Simulation summary

monoclinic ordered CoSi0.5Ge0.5 in P21 was studied in r2SCAN0 (remark: doubtful: it includes the strain energy of another functional's geometry), where its ΔH_mix relative to CoSi (P213) and CoGe (P213) equals 24.93 meV atom⁻¹.

P substituting for Se (next to 3 Cu and 1 Zn) in CuZnSe2 in R3m (12.5% P) was studied in optB88-vdW, where its electronic density of states near the Fermi level (within about 0.4 eV) equals 0.530 states/eV per atom.

FePtNi2 in Cmmm was studied in PBEsol, where its unit-cell edge length a equals 5.119 angstrom, its unit-cell parameter b equals 7.149 angstrom and its cell length c equals 2.625 angstrom.

Within PBE, a (110)-oriented surface of gray tin (Sn) (11.7-Å-thick slab passivated with hydrogen) is found to have an electron affinity χ of 4.45 eV.